Calculated properties

| crystal | space group | functional | E_form [eV atom⁻¹] | experiment |
|---|---|---|---|---|
| Zn6TiO8 | Fm-3m | SevenNet-l3i5 (machine-learned potential) | -1.6 | - |
| silver gallium disulfide (AgGaS2) | R3m, rhombohedral | DFT-r2SCAN | -0.5 | AgGaS2 (I-42d): formation enthalpy -302.8 kJ/mol, or -0.7846 eV/atom (298 K, EMF) |